DFT results

formula, space group, case, theory, remark, result, lab value
ilmenite NaBiO3, R-3, -, HSE06, -, calculated least direct gap 2.73 eV, -
W3TcGeAs5, Cm, -, r2SCAN, -, volume 17.3 Å³ per atom, -
Mo3Be, Pm-3n, -, r2SCAN, -, density 8.79 g/cm³; energy above competing phases 126 meV/atom; cohesive energy 5.17 eV/atom; states at Fermi level 0.75 per eV per atom, density = 8.425 g/cm³ (X-ray density)
FrSbO3(0001) surface, R-3, -, r2SCAN+rVV10, -, semilocal ionisation energy 4.06 eV; semilocal electron affinity 1.08 eV, -
CsRh2AsP, I4mm, -, PBE, -, volume 23.6 Å³ per atom, -
AcNiAl(10-10) surface, P-62m, no spin, r2SCAN, perhaps lowered by a distortion, surface energy 0.95 J/m², -
H/Ge1Si1/CH3 under 3% compressive strain at a hole density of 1.65×10¹³ cm⁻², -, -, "Quantum ESPRESSO (PBE, charged gate)", -, Stark shift of the gap 62 meV, -
K3BP2, Immm, -, r2SCAN+rVV10, -, shear modulus 7 GPa; Young's modulus 19 GPa, -
double perovskite cesium sodium scandium chloride, -, -, r2SCAN+rVV10, -, volume 28.1 Å³ per atom, -
"Si: silicon with 2 Cu and 1 H added, and 1 Si removed, in charge state +1, structure 1900c3", -, -, r2SCAN, -, energy from the start -1.61 eV, -
"solid solution of 5 mol% AlP in GaP, Zn-doped at a level of 10^15.15 cm⁻³, grown under hydrogen (10^−1 bar, 475 °C, anion share 0.55) and thermally annealed at 475 °C", -, -, VASP (PBEsol), -, log10 of the holes per cm³ 15.15; log10 of the solubility per cm³ 19.47; supersaturation -1.15 eV, -
Fe2TlP2, I4/mmm, -, r2SCAN, -, volume 19.4 Å³ per atom, -